With HSE06 on r2SCAN geometries, we obtain for a Ga atom (bonded to 6 O at 1.91 to 2.19 Å) in a-InGaZnO4 model prepared by cooling at 270 K/ps (defect-free, quenched sample 6) (remark: such values missed their lab check; a learned potential made the glass) a ⁷¹Ga quadrupole coupling C_Q (eQV_zz/h) of -5.8 MHz.

Calculations on a Ga atom (neighbours O at 1.83, 1.93, 1.93 and 2.34 Å; H at 1.53 Å; nearest metal Ga at 3.00 Å; 1.53 Å from the defect) at an O vacancy holding one H (charge -1; as H on metal; the missing O was bonded to 1 In and 3 Ga; nearest metals In at 2.0 Å, Ga at 2.1 Å, Ga at 2.2 Å, Ga at 2.4 Å and Ga at 3.2 Å) in amorphous InGaO_x (In/Ga = 1/2) with HSE06 on r2SCAN geometries (remark: such values missed their lab check; a learned potential made the glass; metals trap two of the electrons, and in HSE06 such forms are almost never as stable as charge +1) yield a ⁷¹Ga quadrupole coupling C_Q (eQV_zz/h) of -36.8 MHz and an EFG asymmetry parameter η of 0.25.

Calculations on a Ga atom (bonded to 4 O at 1.85 to 1.93 Å) in amorphous oxide with a metal composition of In:Ga:Zn = 5:1:3 (defect-free, quenched sample 2) with HSE06 on r2SCAN geometries (remark: such values missed their lab check; a learned potential made the glass) yield a ⁷¹Ga quadrupole coupling C_Q (eQV_zz/h) of -11.3 MHz.

With LAK on r2SCAN geometries, we obtain for a Ga atom (bonded to 5 O; 3.98 Å from the defect) at an O vacancy (charge 0; the missing O was bonded to 2 In and 2 Zn; nearest metals Zn at 1.6 Å, In at 1.7 Å, In at 2.4 Å, Zn at 2.4 Å and Zn at 3.7 Å) in amorphous oxide with a metal composition of In:Ga:Zn = 2:1:3 (remark: such values missed their lab check; a learned potential made the glass) a ⁷¹Ga quadrupole coupling C_Q (eQV_zz/h) of -15.5 MHz.

Calculations on a Ga atom (bonded to 4 O; 2.81 Å from the defect) at an O vacancy holding two H (charge +2; as one H on metal and a hydroxyl; the missing O was bonded to 3 Ga; nearest metals Ga at 1.6 Å, Ga at 2.0 Å, Ga at 2.3 Å, Zn at 3.1 Å and Ga at 3.2 Å) in amorphous GaZnO_x (Ga/Zn = 2/1) with LAK on r2SCAN geometries (remark: such values missed their lab check; a learned potential made the glass) yield a ⁷¹Ga quadrupole coupling C_Q (eQV_zz/h) of -20.0 MHz.

With LAK on r2SCAN geometries, we obtain for a Ga atom (bonded to 4 O at 1.86 to 1.87 Å) in amorphous oxide with a metal composition of In:Ga:Zn = 1:2:1 (defect-free, quenched sample 4) (remark: such values missed their lab check; a learned potential made the glass) a ⁷¹Ga quadrupole coupling C_Q (eQV_zz/h) of -4.9 MHz.

With HSE06 on r2SCAN geometries, we obtain for a Ga atom (bonded to 5 O; to 6 O without the defect; 2.08 Å from the defect) at an O vacancy (charge +2; the missing O was bonded to 4 Ga; nearest metals Ga at 1.9 Å, Ga at 2.1 Å, Ga at 2.4 Å, Ga at 2.6 Å and Ga at 3.1 Å) in amorphous Ga2O3 (a-Ga2O3) (remark: such values missed their lab check; a learned potential made the glass) a ⁷¹Ga quadrupole coupling C_Q (eQV_zz/h) of -17.9 MHz.

Calculations on a Ga atom (bonded to 5 O; 2.33 Å from the defect) at interstitial H (charge -1; as a hydroxyl; nearest metals Ga at 2.3 Å, In at 2.5 Å, In at 2.7 Å, In at 2.7 Å and In at 2.9 Å) in amorphous InGaO_x (In/Ga = 1/1) with LAK on r2SCAN geometries (remark: such values missed their lab check; a learned potential made the glass; metals trap two of the electrons, and in HSE06 such forms are almost never as stable as charge +1) yield a ⁷¹Ga quadrupole coupling C_Q (eQV_zz/h) of -17.0 MHz.

Calculations on a Ga atom (bonded to 5 O; 2.38 Å from the defect) at interstitial H (charge -1; as a hydroxyl; nearest metals Ga at 2.4 Å, Zn at 2.6 Å, Zn at 2.6 Å, In at 2.8 Å and Ga at 2.9 Å) in amorphous oxide with a metal composition of In:Ga:Zn = 2:2:1 with HSE06 on r2SCAN geometries (remark: such values missed their lab check; a learned potential made the glass; it may ionize in a larger cell; metals trap two of the electrons, and in HSE06 such forms are almost never as stable as charge +1) yield a ⁷¹Ga quadrupole coupling C_Q (eQV_zz/h) of 17.6 MHz.

Calculations on a Ga atom (bonded to 4 O; 2.61 Å from the defect) at an O vacancy holding two H (charge 0; as two H on metals; the missing O was bonded to 2 Ga and 1 Zn; nearest metals Ga at 1.9 Å, Zn at 1.9 Å, Ga at 2.2 Å, Ga at 2.8 Å and In at 3.6 Å) in amorphous oxide with a metal composition of In:Ga:Zn = 2:1:1 with HSE06 on r2SCAN geometries (remark: such values missed their lab check; a learned potential made the glass; includes a lasting rearrangement of the glass; the sign means little, as η is near 1) yield a ⁷¹Ga quadrupole coupling C_Q (eQV_zz/h) of 16.3 MHz.

With DFT (r2SCAN), we obtain for a Ga atom (bonded to 4 O; 2.92 Å from the defect) at interstitial H (charge -1; as a hydroxyl; nearest metals Ga at 2.4 Å, Zn at 2.5 Å, Ga at 2.8 Å, Ga at 2.9 Å and In at 3.0 Å) in amorphous oxide with a metal composition of In:Ga:Zn = 4:2:3 (remark: such values missed their lab check; a learned potential made the glass; it may ionize in a larger cell; metals trap two of the electrons, and in HSE06 such forms are almost never as stable as charge +1; includes a lasting rearrangement of the glass; the sign means little, as η is near 1) a ⁷¹Ga quadrupole coupling C_Q (eQV_zz/h) of 9.9 MHz and an EFG asymmetry parameter η of 0.96.

With HSE06 on r2SCAN geometries, we obtain for a Ga atom (bonded to 4 O at 1.84 to 1.88 Å) in amorphous oxide with a metal composition of In:Ga:Zn = 1:1:2 (defect-free, quenched sample 4) (remark: such values missed their lab check; a learned potential made the glass) a ⁷¹Ga quadrupole coupling C_Q (eQV_zz/h) of -11.1 MHz.

Calculations on a Ga atom (bonded to 4 O at 1.82 to 1.92 Å) in amorphous oxide with a metal composition of In:Ga:Zn = 1:3:2 (defect-free, quenched sample 1) with LAK on r2SCAN geometries (remark: such values missed their lab check; a learned potential made the glass) yield a ⁷¹Ga quadrupole coupling C_Q (eQV_zz/h) of -15.5 MHz.

With HSE06 on r2SCAN geometries, we obtain for a Ga atom (bonded to 4 O at 1.81 to 1.94 Å) in amorphous GaZnO_x (Ga/Zn = 5/1) (defect-free, quenched sample 1) (remark: such values missed their lab check; a learned potential made the glass) a ⁷¹Ga quadrupole coupling C_Q (eQV_zz/h) of -20.7 MHz.

With LAK on r2SCAN geometries, we obtain for a Ga atom (bonded to 4 O; 3.72 Å from the defect) at an O vacancy holding one H (charge +1; as H on metal; the missing O was bonded to 2 Ga and 1 Zn; nearest metals Ga at 1.7 Å, Zn at 1.8 Å, Ga at 3.0 Å, Zn at 3.5 Å and Zn at 3.5 Å) in amorphous GaZnO_x (Ga/Zn = 1/5) (remark: such values missed their lab check; a learned potential made the glass; includes a lasting rearrangement of the glass) a ⁷¹Ga quadrupole coupling C_Q (eQV_zz/h) of 18.1 MHz.

With LAK on r2SCAN geometries, we obtain for a Ga atom (bonded to 4 O; 3.24 Å from the defect) at an O vacancy (charge +2; the missing O was bonded to 1 Ga and 3 Zn; nearest metals Zn at 2.0 Å, Zn at 2.3 Å, Zn at 2.5 Å, Ga at 3.2 Å and Ga at 3.2 Å) in amorphous GaZnO_x (Ga/Zn = 1/1) (remark: such values missed their lab check; a learned potential made the glass; includes a lasting rearrangement of the glass) a ⁷¹Ga quadrupole coupling C_Q (eQV_zz/h) of 17.7 MHz.